DFT results

compound & symmetry & system & functional & remark & surface energy γ [J/m2] \\
\hline
tetragonal Sc2Rh4Pt2B(101) surface & I4/mmm & 9.2 Å thin film & hybrid DFT (HSE06) & doubtful: it includes the strain energy of another functional's geometry & 2.19 \\
tetragonal InTe(101) surface & I4/mcm & 10.8 Å thin film & MS2 & doubtful: it includes the strain energy of another functional's geometry & 0.42 \\